Formula	Symmetry	Functional	Electron m* at 16° relative to the a–b plane normal [m_e]	Electron effective mass me* along the b direction [m_e]
Cl4I2Rb2Ru	C2/m	r²SCAN+rVV10	0.90	2.5